RPBE//r2SCAN+rVV10 gives the reaction NH3(g) → N(surface) + 3/2 H2(g) on initially clean Ru(0001) after adsorption of 5.3 N atoms per nm² (0.76 nm^2 surface supercell) (remark: r2SCAN+rVV10 missed its lab check) an integral reaction energy at this coverage, averaged from zero coverage of 0.35 eV.
ωB97X-D3(BJ) gives the transition state of the gas-phase reaction Ru(EtCp)(dmpd) + Si(OH)(NH2)3 → Ru(OSi(NH2)3)(dmpd) + EtCpH (singlet path; second reactant: a molecular model of a silanol on nitride; surface modeled: silicon nitride; EtCpH: 1-ethylcyclopentadiene, dmpd: 2,4-dimethylpentadienyl) (remark: another of the model's groups binds in the highest saddle, which may lie too low) an interatomic distance R(H-C) of the incipient bond of 1.40 Å and a Mayer's bond order for the nascent hydrogen-carbon bond of 0.49.
r²SCAN gives a W(Si) center in 4H-silicon carbide in P63mc (ground-state configuration in each charge state) (remark: not checked against measurements) a relaxation volume in charge state 0 of 7.9 Å3, a biaxial strain coefficient of the formation energy, (001) plane, tensile strain positive, charge state q = 0 of -244 meV/% and a ∂E_form/∂ε for [100] uniaxial loading with free lateral relaxation, tensile strain positive, charge 0 of -98 meV/%.
LAK on r2SCAN geometries gives an O atom (bonded to 3 Ga; 2.31 Å from the defect) at interstitial H (charge +1; as a hydroxyl; nearest metals In at 2.7 Å, Ga at 2.9 Å, In at 2.9 Å, Ga at 3.2 Å and Ga at 3.3 Å) in amorphous In-Ga-Zn-O (In:Ga:Zn = 1:2:1) (remark: such values missed their lab check; a learned potential made the glass; includes a lasting rearrangement of the glass) a C_Q(¹⁷O) of 4.95 MHz.